Simulation summary

Within r2SCAN meta-GGA, S-doped Σ3 (112)[1-10] symmetric tilt grain boundary of fcc Rh (one solute atom per 0.71 nm²) (remark: not checked against measurements) is found to have a solute segregation energy at the fracture surface, lowest-energy site of both surfaces, relative to a substitutional site in bulk Rh (negative means attraction to the surface) of -3.72 eV.